## ScMgRhAu (F-43m)
r²SCAN results
σ_abs/V for a small spherical nanoparticle in water at λ = 400–700 nm: 27 μm²/μm³
σ_abs/V for a small spherical nanoparticle in water at λ = 700–1350 nm: 4.2 μm²/μm³